Relaxed structures from a DFT study of N on O's site near the interface of SiO2 on the polar faces of Al0.25Ga0.75N

They can include metastable forms and reference structures, such as a clean host or a free molecule. Learned potentials proposed many of the starting structures, and made any amorphous part.

A periodic cell (Al20Ga59H6N76O72Si33, charge +1), relaxed in r2SCAN:
266
Lattice="11.4786 0 0 -0.4415 11.4701 0 0.8757 -0.6175 24.9292" pbc="T T T"
N 8.591 7.175 0.492
N 4.653 11.006 0.584
N 9.424 4.127 0.68
N 6.249 4.937 0.719
N 0.184 6.448 0.709
N 5.494 7.896 0.662
N 1.93 0.36 0.845
N 7.257 1.891 0.829
N 1.073 3.372 0.83
N 2.417 8.652 0.813
N 10.832 9.544 0.845
N 7.844 10.297 0.848
N 10.425 1.101 0.916
N 3.258 5.786 0.852
N 4.175 2.693 0.955
Ga 6.832 0.063 1.335
Ga 3.792 0.825 1.319
Ga 11.181 4.681 1.327
Ga 8.084 5.403 1.265
Ga 10.347 7.708 1.294
Ga 7.285 8.49 1.325
Ga 4.208 9.262 1.335
Al 1.127 10.014 1.312
Ga 9.058 2.358 1.405
Ga 2.816 3.964 1.436
Al 5.032 6.189 1.43
Al 9.549 10.828 1.447
Al 0.648 1.621 1.451
Ga 5.955 3.176 1.468
Ga 1.835 6.957 1.585
N 8.075 5.435 3.238
N 1.164 9.956 3.226
N 6.823 0.073 3.286
N 3.778 0.833 3.284
N 0.679 1.622 3.312
N 9.02 2.379 3.341
N 11.21 4.671 3.28
N 5.046 6.205 3.315
N 10.323 7.705 3.255
N 7.206 8.463 3.266
N 4.179 9.201 3.305
N 9.501 10.771 3.315
N 5.961 3.2 3.383
N 2.85 3.98 3.368
N 1.98 6.967 3.47
Ga 2 0.311 3.898
Ga 10.376 1.103 3.941
Ga 4.172 2.637 3.949
Ga 9.433 4.182 3.932
Al 6.366 4.957 3.943
Ga 8.556 7.206 3.924
Al 5.485 7.965 3.93
Ga 10.837 9.488 3.902
Ga 7.711 10.262 3.928
Ga 7.253 1.859 3.967
Ga 1.071 3.414 3.961
Al 3.313 5.707 3.989
Ga 0.157 6.438 3.985
Al 2.436 8.749 3.965
Ga 4.632 11.013 3.953
N 1.981 0.326 5.836
N 6.372 4.952 5.83
N 5.465 8.003 5.823
N 10.821 9.495 5.839
N 10.363 1.096 5.87
N 7.232 1.822 5.9
N 4.16 2.631 5.885
N 1.033 3.427 5.889
N 9.482 4.194 5.876
N 3.285 5.727 5.869
N 0.208 6.424 5.921
N 8.565 7.227 5.868
N 2.45 8.728 5.869
N 7.666 10.293 5.881
N 4.646 10.995 5.906
Al 6.811 0.073 6.503
Ga 3.742 0.826 6.5
Ga 0.658 1.605 6.497
Ga 9.021 2.378 6.471
Ga 5.94 3.167 6.508
Ga 2.82 3.929 6.489
Al 11.217 4.666 6.497
Ga 8.123 5.441 6.543
Ga 5.062 6.222 6.549
Al 1.968 6.96 6.46
Ga 10.337 7.732 6.507
Ga 7.223 8.492 6.531
Al 4.192 9.241 6.489
Ga 1.098 10.023 6.497
Ga 9.475 10.766 6.471
N 6.802 0.091 8.394
N 3.709 0.87 8.448
N 0.688 1.56 8.435
N 9.015 2.367 8.387
N 2.843 3.896 8.415
N 11.218 4.643 8.372
N 1.965 6.939 8.352
N 10.315 7.757 8.442
N 4.222 9.216 8.392
N 1.105 10.082 8.45
N 9.48 10.752 8.402
N 5.902 3.21 8.457
N 8.074 5.424 8.49
N 5.101 6.227 8.528
N 7.177 8.464 8.486
Ga 2.419 8.741 8.936
Ga 10.347 1.086 9
Ga 7.247 1.892 9.041
Al 4.153 2.658 8.963
Ga 0.154 6.442 8.975
Ga 7.701 10.267 9.025
Ga 4.599 11.029 9.046
Al 1.995 0.355 9.08
Ga 1.066 3.37 9.074
Ga 9.452 4.144 9.051
Ga 3.311 5.664 9.059
Ga 8.555 7.221 9.135
Ga 10.817 9.524 9.112
Al 6.357 4.932 9.162
Al 5.462 7.991 9.178
N 4.116 2.714 10.792
N 10.334 1.103 10.901
N 0.186 6.469 10.897
N 2.395 8.666 10.86
N 7.731 10.273 10.937
N 2.025 0.376 11.026
N 7.287 1.898 10.987
N 1.022 3.292 11.016
N 9.462 4.085 10.957
N 3.236 5.705 11.038
N 4.562 11.008 11.027
N 6.342 4.917 11.121
N 8.573 7.221 11.069
N 10.863 9.562 11.104
Al 1.909 6.937 11.205
N 5.377 8.061 11.16
Ga 6.824 0.094 11.526
Ga 3.839 0.99 11.534
Al 0.582 1.52 11.596
Al 9.05 2.351 11.58
Ga 5.852 3.066 11.588
Ga 11.226 4.656 11.558
Ga 1.217 10.032 11.604
Ga 9.468 10.815 11.568
Ga 2.783 3.876 11.674
Ga 8.187 5.389 11.686
Ga 7.252 8.517 11.696
Al 3.976 9.318 11.659
Ga 5 6.202 11.829
Ga 10.365 7.723 11.774
O 5.097 1.944 13.024
O 2.672 9.721 13.091
O 11.73 0.932 13.21
H 2.837 3.783 13.191
O 6.949 -0.107 13.294
O 9.323 2.109 13.273
O 11.386 5.134 13.296
H 10.567 7.844 13.288
O 8.686 5.227 13.406
O 7.564 8.876 13.461
O 4.968 6.07 13.659
O 9.1 11.014 13.748
Si 10.309 1.059 13.984
Si 7.518 10.373 14.036
Si 10.075 5.225 14.218
Si 5.207 2.256 14.632
O 3.231 7.693 14.7
Si 2.956 9.275 14.675
O 6.366 3.409 14.775
O 4.341 10.052 14.907
Si 4.116 6.353 14.999
O 3.716 2.672 15.102
O 10.06 6.543 15.198
O 10.146 3.988 15.251
O 2.991 5.2 15.26
O 5.64 1.01 15.546
O 10.623 1.437 15.522
O 6.906 10.423 15.543
O 1.147 3.215 15.688
O 1.751 9.588 15.71
Si 2.689 3.703 15.803
Si 5.372 10.905 15.812
O 7.716 5.557 15.912
Si 11.063 2.937 16.028
Si 7.102 4.041 16.087
Si 8.895 6.649 16.295
O 5.011 6.553 16.38
O 8.517 8.233 16.512
O 10.731 9.717 16.535
O 8.122 2.976 16.759
Si 0.778 9.39 17.008
O 5.905 4.229 17.171
Si 9.326 9.4 17.308
O 4.894 10.587 17.312
O 3.023 3.684 17.367
O 10.622 3.051 17.596
O 0.809 7.873 17.637
O 8.448 10.73 17.635
Si 5.546 5.717 17.7
O 9.418 6.178 17.759
Si 9.066 2.943 18.091
O 1.257 10.468 18.146
O 6.87 6.233 18.546
Si 3.043 4.577 18.69
O 1.722 5.52 18.734
Si 5.3 -0.327 18.817
O 4.331 5.565 18.755
O 9.787 8.912 18.792
O 8.914 1.566 18.906
Si 8.397 5.75 18.94
Si 8.374 0.056 18.971
O 4.362 0.994 18.954
Si 1.257 7.049 18.978
O 8.564 4.14 19.081
O 6.793 0.112 19.178
O 2.562 7.873 19.469
Si 1.519 -0.423 19.661
O 4.368 9.88 19.724
O 3.166 3.436 19.826
O 1.976 1.109 19.87
Si 3.422 1.848 19.98
O 11.571 6.924 20.127
Si 9.832 9.822 20.14
O 11.026 10.902 20.12
O 8.909 6.45 20.31
O 8.496 10.709 20.262
Si 3.14 9.066 20.37
O 1.961 10.135 20.674
Si 10.22 7.12 20.99
O 10.009 8.701 21.276
O 4.168 1.784 21.409
O 3.507 8.374 21.793
O 5.989 0.021 22.242
O 10.224 6.463 22.528
Si 5.167 1.352 22.572
O 1.216 7.415 22.975
Si 2.584 8.253 23.106
O 6.005 8.483 23.105
O 6.004 2.634 23.196
O 8.858 4.014 23.323
O 11.556 4.229 23.322
O 2.792 4.987 23.312
O 1.604 0.708 23.422
O 10.284 1.858 23.383
O 5.353 5.779 23.44
O 7.622 6.169 23.389
Ga 6.006 10.28 23.504
Ga 1.101 5.682 23.624
O 8.709 8.3 23.555
O 2.347 9.769 23.648
O 10.37 10.289 23.602
O 7.753 10.815 23.578
Ga 7.089 4.056 23.71
Si 9.137 6.759 23.68
O 4.156 0.744 23.753
Si 10.271 3.402 23.793
Si 6.301 7.109 23.815
Ga 11.35 0.521 23.87
Si 2.818 -0.12 24.017
Si 8.902 9.822 24.009
Si 3.885 5.752 24.154
N 3.506 7.472 24.364
H 8.154 1.246 24.734
H 1.979 2.754 24.734
H 11.644 8.984 24.751
H 5.107 2.159 24.872

A periodic cell (Al20Ga59H6N76O72Si33, charge +3), relaxed in r2SCAN:
266
Lattice="11.4786 0 0 -0.4415 11.4701 0 0.8757 -0.6175 24.9292" pbc="T T T"
N 8.605 7.189 0.47
N 9.483 4.091 0.634
N 5.539 7.92 0.647
N 1.996 0.327 0.716
N 6.317 4.928 0.705
N 3.326 5.795 0.74
N 0.22 6.384 0.749
N 2.365 8.655 0.658
N 4.665 11.063 0.693
N 10.462 1.027 0.831
N 7.297 1.862 0.807
N 1.113 3.332 0.788
N 10.838 9.522 0.818
N 7.795 10.257 0.829
N 4.227 2.663 0.953
Ga 8.146 5.365 1.271
Ga 10.385 7.684 1.299
Ga 4.217 9.259 1.322
Al 1.109 10.02 1.309
Ga 6.863 0.07 1.433
Ga 3.782 0.836 1.424
Al 0.674 1.571 1.397
Ga 9.116 2.317 1.366
Ga 2.856 3.941 1.406
Ga 11.215 4.617 1.36
Al 5.088 6.181 1.4
Ga 7.305 8.466 1.4
Al 9.536 10.784 1.415
Ga 6.004 3.168 1.466
Ga 1.892 6.932 1.549
N 8.109 5.419 3.222
N 10.341 7.688 3.238
N 1.174 9.954 3.194
N 6.84 0.063 3.331
N 3.776 0.833 3.328
N 0.697 1.596 3.256
N 9.048 2.357 3.297
N 2.872 3.98 3.327
N 11.234 4.644 3.282
N 5.066 6.197 3.276
N 7.222 8.447 3.297
N 4.176 9.19 3.257
N 9.499 10.751 3.279
N 5.987 3.189 3.369
N 2.012 6.965 3.415
Ga 1.995 0.302 3.928
Ga 10.393 1.081 3.933
Ga 9.457 4.154 3.94
Al 6.39 4.95 3.939
Ga 8.584 7.183 3.947
Al 5.488 7.95 3.937
Ga 10.839 9.476 3.902
Ga 7.285 1.863 3.987
Ga 4.196 2.648 3.969
Ga 1.097 3.386 3.955
Al 3.335 5.7 3.981
Ga 0.183 6.421 3.976
Al 2.438 8.744 3.961
Ga 7.733 10.25 3.972
Ga 4.637 11.004 3.979
N 1.981 0.319 5.84
N 6.381 4.953 5.816
N 3.293 5.724 5.849
N 5.464 8.001 5.812
N 2.455 8.724 5.847
N 10.828 9.489 5.824
N 10.374 1.087 5.851
N 7.245 1.821 5.901
N 4.169 2.634 5.885
N 1.046 3.415 5.87
N 9.492 4.183 5.867
N 0.224 6.418 5.899
N 8.577 7.218 5.87
N 7.678 10.287 5.895
N 4.649 10.988 5.906
Al 6.818 0.072 6.519
Ga 3.745 0.826 6.514
Ga 0.661 1.602 6.514
Ga 9.036 2.37 6.487
Ga 5.951 3.171 6.522
Ga 2.826 3.93 6.5
Al 11.229 4.659 6.496
Al 1.978 6.956 6.466
Ga 10.351 7.726 6.516
Ga 7.228 8.482 6.545
Al 4.192 9.234 6.505
Ga 1.101 10.015 6.512
Ga 9.489 10.762 6.489
Ga 8.132 5.432 6.555
Ga 5.068 6.217 6.558
N 1.967 6.941 8.345
N 6.8 0.093 8.397
N 3.707 0.873 8.447
N 0.687 1.563 8.439
N 9.02 2.367 8.391
N 2.842 3.901 8.415
N 11.22 4.645 8.364
N 10.322 7.758 8.439
N 4.219 9.217 8.393
N 9.485 10.753 8.405
N 5.903 3.215 8.457
N 8.075 5.423 8.489
N 5.101 6.229 8.523
N 7.178 8.464 8.485
N 1.106 10.081 8.45
Ga 10.349 1.085 9.019
Al 4.151 2.662 8.97
Ga 0.159 6.442 8.988
Ga 2.418 8.739 8.954
Ga 7.703 10.269 9.034
Al 1.994 0.356 9.096
Ga 7.248 1.895 9.052
Ga 1.064 3.374 9.09
Ga 9.456 4.147 9.064
Ga 3.309 5.67 9.073
Ga 8.559 7.221 9.141
Ga 10.819 9.524 9.131
Ga 4.595 11.031 9.061
Al 6.356 4.938 9.176
Al 5.461 7.995 9.187
N 4.109 2.721 10.792
N 10.328 1.109 10.911
N 0.184 6.475 10.903
N 2.39 8.67 10.869
N 7.727 10.28 10.937
N 2.018 0.383 11.034
N 7.279 1.907 10.988
N 1.012 3.302 11.027
N 9.455 4.096 10.967
N 3.231 5.713 11.042
N 4.55 11.016 11.034
N 6.33 4.931 11.13
N 8.571 7.227 11.066
N 10.858 9.569 11.112
Al 1.903 6.944 11.233
N 5.372 8.072 11.156
Ga 6.817 0.101 11.523
Ga 3.831 1.002 11.547
Al 0.575 1.528 11.612
Al 9.042 2.359 11.587
Ga 5.843 3.077 11.595
Ga 11.216 4.666 11.582
Ga 1.209 10.038 11.632
Ga 9.462 10.821 11.589
Ga 2.778 3.884 11.678
Ga 8.177 5.4 11.697
Ga 7.248 8.522 11.694
Al 3.968 9.324 11.668
Ga 4.99 6.221 11.845
Ga 10.359 7.729 11.786
O 5.086 1.974 13.029
O 2.603 9.723 13.101
O 11.716 0.941 13.223
H 2.835 3.788 13.192
O 6.927 -0.111 13.287
O 9.306 2.121 13.278
O 11.347 5.175 13.312
H 10.558 7.857 13.299
O 8.646 5.264 13.424
O 7.569 8.876 13.454
O 4.924 6.181 13.676
O 9.085 11.024 13.738
Si 10.291 1.072 13.991
Si 7.506 10.372 14.022
Si 10.036 5.26 14.236
Si 5.178 2.302 14.635
Si 2.891 9.33 14.701
O 6.305 3.484 14.789
O 3.166 7.752 14.796
O 4.279 10.126 14.868
Si 4.061 6.404 15.02
O 3.68 2.688 15.104
O 2.943 5.229 15.202
O 10.015 6.572 15.231
O 10.102 4.014 15.255
O 5.654 1.059 15.532
O 10.587 1.456 15.53
O 6.875 10.421 15.52
O 1.105 3.237 15.662
O 1.69 9.681 15.743
Si 2.643 3.739 15.762
Si 5.352 10.945 15.757
Si 11.024 2.961 16.021
O 7.661 5.609 15.953
Si 7.047 4.09 16.107
Si 8.842 6.7 16.317
O 4.936 6.557 16.423
O 8.465 8.286 16.519
O 10.637 9.834 16.547
O 8.08 3.021 16.754
Si 0.679 9.475 17.009
O 5.866 4.25 17.217
O 2.968 3.768 17.328
Si 9.234 9.477 17.307
O 4.876 10.629 17.262
O 10.588 3.085 17.593
O 0.657 7.937 17.601
O 8.316 10.779 17.644
Si 5.468 5.725 17.746
O 9.346 6.262 17.805
Si 9.03 2.988 18.077
O 1.147 10.49 18.217
O 6.787 6.25 18.617
Si 5.2 -0.181 18.707
Si 2.914 4.635 18.659
O 1.591 5.583 18.699
O 4.223 1.119 18.755
O 4.239 5.57 18.797
O 9.705 9.005 18.805
O 8.864 1.619 18.903
Si 1.159 7.121 18.912
Si 8.255 0.141 18.957
Si 8.328 5.775 18.961
O 8.525 4.173 19.083
O 6.67 0.255 19.173
O 2.528 7.909 19.301
O 4.221 10.07 19.66
Si 1.437 -0.457 19.754
O 2.909 3.465 19.774
Si 3.339 1.913 19.871
O 1.979 1.038 20.013
O 11.542 7.094 20.163
Si 3.078 9.092 20.208
Si 9.698 9.909 20.152
O 10.943 10.928 20.242
O 8.367 10.799 20.262
O 8.874 6.428 20.366
O 1.846 9.999 20.716
Si 10.145 7.221 20.961
O 4.298 1.941 21.176
O 9.768 8.759 21.287
O 3.707 8.277 21.498
O 6.026 0.544 22.588
Si 5.019 1.784 22.564
O 10.26 6.682 22.587
Si 3.954 8.657 22.987
O 1.584 -0.036 23.219
O 5.743 3.136 23.155
O 2.841 4.92 23.244
O 10.577 1.815 23.326
O 8.939 3.863 23.258
O 11.559 4.321 23.252
O 5.299 6.182 23.321
O 5.604 8.643 23.314
O 7.615 6.02 23.374
O 3.542 10.15 23.419
O 7.658 10.754 23.487
O 3.817 1.315 23.63
O 1.843 7.5 23.627
O 8.193 8.174 23.583
O 10.212 10.079 23.586
Si 10.383 3.344 23.748
Ga 7.212 4.058 23.699
Ga 1.198 5.625 23.729
Si 9.105 6.712 23.692
Ga 5.881 10.704 23.734
Ga 11.383 0.291 23.788
Si 6.492 7.25 23.816
Si 2.998 -0.058 23.899
Si 3.957 5.685 24.033
Si 8.728 9.735 24.007
N 3.176 7.504 24.158
H 8.183 1.202 24.713
H 2.034 2.754 24.695
H 11.673 8.942 24.723
H 5.102 2.098 24.871

A periodic cell (Al20Ga59H6N76O72Si33, net moment 1 μB), relaxed in r2SCAN:
266
Lattice="11.4786 0 0 -0.4415 11.4701 0 0.8757 -0.6175 24.9292" pbc="T T T"
N 8.57 7.187 0.49
N 4.649 10.991 0.606
N 9.431 4.14 0.682
N 0.2 6.437 0.725
N 5.45 7.872 0.69
N 1.076 3.353 0.842
N 6.263 4.918 0.766
N 1.92 0.331 0.85
N 10.431 1.112 0.922
N 7.26 1.892 0.852
N 3.283 5.704 0.857
N 10.821 9.552 0.859
N 7.816 10.307 0.866
N 4.181 2.658 0.988
N 2.373 8.747 1.111
Ga 6.814 0.066 1.345
Ga 3.788 0.794 1.333
Ga 11.188 4.674 1.335
Ga 8.076 5.413 1.256
Ga 10.34 7.705 1.272
Ga 7.242 8.482 1.299
Ga 4.192 9.241 1.348
Ga 9.06 2.369 1.399
Al 5.04 6.169 1.448
Al 1.086 10.036 1.408
Al 9.528 10.833 1.436
Al 0.655 1.607 1.451
Ga 5.958 3.171 1.487
Ga 2.823 3.923 1.47
Ga 1.901 6.956 1.505
N 8.072 5.437 3.249
N 10.315 7.708 3.25
N 6.809 0.081 3.306
N 3.763 0.827 3.309
N 0.673 1.625 3.32
N 9.015 2.384 3.345
N 11.204 4.669 3.29
N 5.038 6.2 3.34
N 7.195 8.464 3.266
N 4.184 9.21 3.349
N 1.115 9.986 3.313
N 9.481 10.779 3.315
N 5.954 3.195 3.41
N 2.845 3.966 3.4
N 1.981 6.953 3.442
Ga 1.988 0.326 3.932
Ga 10.366 1.106 3.936
Ga 9.426 4.189 3.93
Al 6.361 4.957 3.946
Ga 8.548 7.21 3.912
Al 5.478 7.966 3.935
Al 2.423 8.744 3.937
Ga 10.8 9.489 3.919
Ga 7.693 10.261 3.918
Ga 7.25 1.86 3.972
Ga 4.17 2.628 3.962
Ga 1.061 3.414 3.968
Al 3.302 5.707 3.988
Ga 0.166 6.446 3.958
Ga 4.622 11.011 3.965
N 6.365 4.955 5.84
N 5.459 8.004 5.836
N 1.971 0.338 5.868
N 10.353 1.101 5.874
N 7.227 1.826 5.913
N 4.152 2.634 5.905
N 1.022 3.431 5.9
N 9.474 4.199 5.883
N 3.275 5.73 5.877
N 0.2 6.43 5.914
N 8.555 7.232 5.869
N 2.437 8.728 5.867
N 10.798 9.499 5.858
N 7.654 10.297 5.885
N 4.635 11.003 5.927
Al 6.802 0.078 6.505
Ga 3.735 0.831 6.512
Ga 0.643 1.613 6.504
Ga 9.014 2.385 6.47
Ga 5.934 3.171 6.509
Ga 2.811 3.934 6.487
Al 11.208 4.676 6.491
Ga 8.116 5.448 6.539
Ga 5.053 6.225 6.545
Al 1.957 6.965 6.452
Ga 10.326 7.731 6.501
Ga 7.215 8.496 6.527
Al 4.178 9.242 6.481
Ga 1.086 10.022 6.486
Ga 9.458 10.774 6.472
N 6.793 0.099 8.401
N 0.674 1.57 8.446
N 9.007 2.377 8.392
N 2.832 3.904 8.42
N 11.207 4.652 8.373
N 1.954 6.946 8.354
N 10.303 7.763 8.443
N 4.211 9.223 8.393
N 1.092 10.088 8.45
N 9.467 10.763 8.409
N 3.698 0.877 8.464
N 5.893 3.219 8.464
N 8.064 5.433 8.493
N 5.091 6.234 8.533
N 7.167 8.473 8.49
Ga 2.408 8.75 8.928
Ga 10.335 1.096 9.001
Ga 7.238 1.902 9.039
Al 4.143 2.668 8.961
Ga 9.442 4.154 9.049
Ga 0.143 6.451 8.968
Ga 7.69 10.274 9.023
Ga 4.589 11.034 9.042
Al 1.981 0.361 9.074
Ga 1.056 3.381 9.073
Ga 3.302 5.672 9.054
Ga 8.544 7.229 9.131
Ga 10.806 9.531 9.102
Al 6.348 4.943 9.161
Al 5.452 7.999 9.173
N 4.104 2.726 10.794
N 10.322 1.115 10.906
N 0.175 6.481 10.893
N 2.385 8.677 10.856
N 7.72 10.285 10.938
N 2.008 0.384 11.024
N 7.278 1.912 10.987
N 1.012 3.305 11.02
N 9.453 4.098 10.96
N 3.227 5.716 11.04
N 4.551 11.019 11.032
N 6.332 4.932 11.125
N 8.562 7.234 11.069
N 10.851 9.573 11.101
Al 1.899 6.948 11.192
N 5.367 8.075 11.163
Ga 6.814 0.109 11.522
Ga 3.82 0.998 11.509
Al 0.57 1.534 11.594
Al 9.039 2.363 11.581
Ga 5.843 3.081 11.585
Ga 11.217 4.67 11.556
Ga 1.204 10.039 11.599
Ga 9.458 10.826 11.559
Ga 2.772 3.889 11.676
Ga 8.178 5.403 11.685
Ga 7.243 8.53 11.695
Al 3.963 9.328 11.656
Ga 4.989 6.217 11.829
Ga 10.356 7.735 11.769
O 5.103 1.996 13.03
O 2.644 9.732 13.088
O 11.724 0.956 13.213
H 2.825 3.798 13.195
O 6.949 -0.085 13.29
O 9.313 2.128 13.275
O 11.383 5.162 13.292
H 10.56 7.861 13.281
O 8.684 5.261 13.406
O 7.562 8.896 13.46
O 4.955 6.103 13.664
O 9.096 11.034 13.76
Si 10.303 1.081 13.987
Si 7.516 10.392 14.033
Si 10.074 5.258 14.216
Si 5.216 2.319 14.629
O 3.244 7.742 14.722
Si 2.948 9.32 14.676
O 6.367 3.479 14.773
O 4.322 10.129 14.869
Si 4.114 6.392 15.009
O 3.728 2.722 15.121
O 10.148 4.019 15.244
O 10.064 6.576 15.197
O 2.983 5.244 15.271
O 5.676 1.073 15.526
O 10.622 1.471 15.522
O 6.892 10.444 15.535
O 1.151 3.246 15.688
O 1.754 9.627 15.725
Si 2.689 3.746 15.818
Si 5.366 10.963 15.781
O 7.715 5.612 15.911
Si 11.064 2.97 16.026
Si 7.103 4.097 16.09
Si 8.899 6.698 16.294
O 5.009 6.589 16.388
O 8.529 8.283 16.5
O 10.736 9.773 16.525
O 8.125 3.031 16.755
Si 0.774 9.429 17.02
O 5.906 4.271 17.177
Si 9.332 9.455 17.299
O 4.862 10.668 17.271
O 3.008 3.73 17.384
O 10.625 3.096 17.592
O 0.769 7.903 17.632
O 8.451 10.786 17.611
Si 5.54 5.755 17.713
O 9.415 6.227 17.758
Si 9.068 2.994 18.089
O 1.251 10.501 18.162
O 6.866 6.277 18.547
Si 3.03 4.619 18.712
Si 5.286 -0.242 18.775
O 1.711 5.565 18.752
O 4.324 5.602 18.764
O 9.788 8.971 18.783
O 4.375 1.095 18.932
O 8.916 1.615 18.896
Si 8.396 5.802 18.945
Si 8.372 0.105 18.951
Si 1.234 7.097 18.984
O 6.79 0.168 19.129
O 8.567 4.19 19.077
O 2.543 7.939 19.416
O 4.329 9.965 19.644
Si 1.522 -0.389 19.684
O 2 1.138 19.885
O 3.157 3.482 19.852
Si 3.439 1.894 20.006
O 11.565 6.977 20.149
Si 9.829 9.876 20.138
O 11.02 10.961 20.119
O 8.486 10.758 20.241
O 8.903 6.507 20.304
Si 3.146 9.119 20.324
O 1.952 10.154 20.688
Si 10.204 7.169 21.017
O 10.009 8.758 21.268
O 4.2 1.81 21.421
O 3.646 8.395 21.66
O 5.915 -0.062 22.208
O 10.19 6.522 22.542
Si 5.175 1.304 22.593
O 1.554 7.332 23.092
Si 2.97 8.116 23.096
O 6.152 8.503 23.073
O 1.634 0.435 23.347
O 6.073 2.499 23.251
O 11.502 4.309 23.296
O 10.366 1.902 23.367
O 8.812 4.019 23.353
O 2.779 4.685 23.417
O 5.524 5.282 23.437
O 7.536 6.272 23.424
Ga 6.002 10.258 23.499
O 8.765 8.366 23.556
O 10.342 10.338 23.631
O 7.728 10.878 23.611
Ga 7.019 4.073 23.723
Ga 1.186 5.626 23.671
Si 9.051 6.808 23.675
O 2.742 9.642 23.694
O 4.145 0.746 23.776
Si 10.252 3.442 23.79
Si 6.03 7.088 23.814
Ga 11.395 0.539 23.871
N 4.128 7.142 23.928
Si 2.896 -0.256 24.013
Si 8.875 9.87 24.027
Si 4.012 5.427 24.064
H 2.02 2.774 24.748
H 8.126 1.249 24.756
H 11.674 8.999 24.763
H 5.121 2.116 24.902
